- HfTiIr4Zn2 (P4/mmm), neutral Zn vacancy (site 1 of 2), 32-atom cell: r²SCAN density of states within about 0.4 eV of the Fermi energy 0.237 states/eV per atom
- Au$_{7}$In$_{6}$Sn$_{2}$ (R3, rhombohedral), Ge-on-Sn substitution (Ge$_{\mathrm{Sn}}$) (10-fold site), 1 in 4: r²SCAN+SOC density of states within about 0.4 eV of the Fermi energy 0.360 states/eV per atom
- YV$_{4}$Fe$_{8}$ (I4/mmm, tetragonal), Ta-on-vanadium substitution (Ta$_{\mathrm{V}}$), 1 in 8: MS-PBEl (remark: doubtful) density of states within about 0.4 eV of the Fermi energy 0.860 states/eV per atom, spin polarization near the Fermi level -3.68 %, total spin moment m$_{s}$ of the cell 18.19 μB, highest spin magnetic moment among all atomic sites 1.885 μB
- Si$_{2}$CGe (Cmm2, orthorhombic), As-on-Ge substitution (As$_{\mathrm{Ge}}$) (site 2 of 2), 25% As: LDA density of states within about 0.4 eV of the Fermi energy 0.143 states/eV per atom
- Nb$_{8}$ReWMo$_{2}$ (C2/m, monoclinic): v2-sregTM density of states within about 0.4 eV of the Fermi energy 0.785 states/eV per atom
- IrSn2 (Fm-3m), Ti substituting for Sn, 1 in 16: HSE density of states within about 0.4 eV of the Fermi energy 0.353 states/eV per atom
- MgSc$_{3}$Pd$_{12}$ (P4/mmm, tetragonal): r²SCAN+SOC density of states within about 0.4 eV of the Fermi energy 0.716 states/eV per atom
- Ti7MoCN3 (Cm): r²SCAN density of states within about 0.4 eV of the Fermi energy 0.460 states/eV per atom
- La$_{2}$CuZn$_{4}$Ga$_{3}$ (C222, orthorhombic): r²SCAN+D3(BJ)-ATM density of states within about 0.4 eV of the Fermi energy 0.435 states/eV per atom
- GaFe$_{3}$N$_{4}$ (P-43m, cubic): PBEsol+SOC density of states within about 0.4 eV of the Fermi energy 0.676 states/eV per atom
- ZrTi$_{2}$N$_{4}$ (Cmcm, orthorhombic), Sb-on-Ti substitution (Sb$_{\mathrm{Ti}}$), 25% Sb: GGA-PBEsol density of states within about 0.4 eV of the Fermi energy 0.148 states/eV per atom
- Bi2Te3-type indium(III) telluride (R-3m, rhombohedral), Mg-on-In substitution (Mg$_{\mathrm{In}}$), 1 in 14: HSE06+D3(BJ) density of states within about 0.4 eV of the Fermi energy 0.214 states/eV per atom
- Nb$_{4}$CuSi (P4/mcc, tetragonal), Ag-on-Cu substitution (Ag$_{\mathrm{Cu}}$), 1 in 8: HSE density of states within about 0.4 eV of the Fermi energy 0.662 states/eV per atom
- Nb$_{4}$B$_{2}$SnAs (P-6m2, hexagonal), Mo-on-Nb substitution (Mo$_{\mathrm{Nb}}$) (site 1 of 2), 1 in 16: r²SCAN density of states within about 0.4 eV of the Fermi energy 0.339 states/eV per atom
- Sc$_{6}$O$_{4}$N (C2, monoclinic): GGA-PBEsol density of states within about 0.4 eV of the Fermi energy 0.378 states/eV per atom, G$_{H}$ 105.5 GPa, Young's modulus (Voigt–Reuss–Hill average) 261.4 GPa, Γ-point frequency of the computational cell's topmost phonon branch 543.7 cm-1, mixing energy relative to Sc$_{6}$N$_{5}$ and Sc$_{6}$O$_{5}$ in the C2/m structure -44.19 meV per atom, Hill-averaged Poisson ratio 0.239
- MgPt$_{5}$P (P4/mmm, tetragonal), Ag-on-Mg substitution (Ag$_{\mathrm{Mg}}$), 1 in 4: GGA-PBEsol density of states within about 0.4 eV of the Fermi energy 0.514 states/eV per atom
- Hf$_{4}$N$_{5}$ (I4/m, tetragonal): r²SCAN density of states within about 0.4 eV of the Fermi energy 0.176 states/eV per atom
- Hf2AgCu (P4mm): HSE density of states within about 0.4 eV of the Fermi energy 0.413 states/eV per atom
- MnPt$_{3}$Sb$_{8}$ (R-3, rhombohedral), neutral Sb-site vacancy (V$_{\mathrm{Sb}}$) (next to 3 Pt and 1 Sb), 24-atom cell: r²SCAN (remark: not the ground state) density of states within about 0.4 eV of the Fermi energy 0.275 states/eV per atom, spin polarization near the Fermi level 7.57 %, total spin moment m$_{s}$ of the cell 6.917 μB, highest spin magnetic moment among all atomic sites 3.637 μB
- ZrTiCu (P4/nmm, tetragonal), Ag-on-Ti substitution (Ag$_{\mathrm{Ti}}$), 1 in 8: HISS density of states within about 0.4 eV of the Fermi energy 0.572 states/eV per atom
- CrMn$_{3}$S$_{6}$ (R-3, rhombohedral), Ti-on-Mn substitution (Ti$_{\mathrm{Mn}}$) (site 2 of 2), 1 in 9: r²SCAN density of states within about 0.4 eV of the Fermi energy 0.364 states/eV per atom, spin polarization near the Fermi level 90.70 %, total spin moment m$_{s}$ of the cell 24 μB, highest spin magnetic moment among all atomic sites 4.171 μB
- PtPbAsO6 (P312): mTASK density of states within about 0.4 eV of the Fermi energy 0.291 states/eV per atom
- TiIrZn$_{2}$ (F-43m, cubic), Ta-on-Ti substitution (Ta$_{\mathrm{Ti}}$), 1 in 8: HISS density of states within about 0.4 eV of the Fermi energy 0.490 states/eV per atom
- BaMg$_{2}$AgSi (I4mm, tetragonal): r²SCAN density of states within about 0.4 eV of the Fermi energy 0.420 states/eV per atom
- Hf8Zr3TiN4 (C2/m): GGA-PBEsol density of states within about 0.4 eV of the Fermi energy 0.662 states/eV per atom, mixing energy relative to Hf$_{2}$TiN and Hf$_{2}$ZrN in the Immm structure 16.33 meV per atom
- Sr$_{2}$PtAuAl$_{12}$ (I4/mmm, tetragonal): GGA-PBEsol density of states within about 0.4 eV of the Fermi energy 0.249 states/eV per atom, mixing energy relative to SrPtAl$_{6}$ and SrAuAl$_{6}$ in the P4/mmm structure -6.606 meV per atom
- LuNi$_{2}$Al$_{5}$ (Immm, orthorhombic): GGA-PBEsol density of states within about 0.4 eV of the Fermi energy 0.332 states/eV per atom
- SrCa$_{2}$Pt$_{9}$ (C2/m, monoclinic): HSEsol density of states within about 0.4 eV of the Fermi energy 0.432 states/eV per atom
- TaMnNi$_{14}$ (P4/mmm, tetragonal), neutral N in an interstitial position (N$_{\mathrm{i}}$), 32-atom cell: GGA-PBEsol density of states within about 0.4 eV of the Fermi energy 1.375 states/eV per atom, spin polarization near the Fermi level -23.47 %, total spin moment m$_{s}$ of the cell 13.04 μB
- Mg$_{2}$Sc$_{3}$Pd$_{3}$ (P6$_{3}$/mcm, hexagonal), Zr-on-Sc substitution (Zr$_{\mathrm{Sc}}$), 1 in 12: GGA-PBEsol density of states within about 0.4 eV of the Fermi energy 0.742 states/eV per atom
- Sc$_{3}$ZrN$_{4}$ (Cmmm, orthorhombic): GGA-PBEsol density of states within about 0.4 eV of the Fermi energy 0.158 states/eV per atom
- Ir6InAl (P4/mmm): HSE density of states within about 0.4 eV of the Fermi energy 0.704 states/eV per atom